Simulation summary

Formula, Space group, Theory, Result
Na2USn2S6, "C2/m, no. 12", r2SCAN+rVV10, calculated smallest direct gap 0.56 eV; bandgap calculated with spin–orbit coupling (SOC) 0.36 eV
Ag2Hf(BO3)2, C2/m, DFT-HSE06, calculated bandgap energy 2.96 eV
Na2MnSc2S6, "C2/m, no. 12", DFT-r2SCAN, magnetic moment at the Mn site 3.10 Bohr magnetons
CaAg3In2, "C2/m, no. 12", DFT-r2SCAN, volume-normalized absorption cross section of a small nanosphere in water (400–700 nm) 18 μm²/μm³; volume-normalized absorption cross section of a small nanosphere in water (700–1350 nm) 3.9 μm²/μm³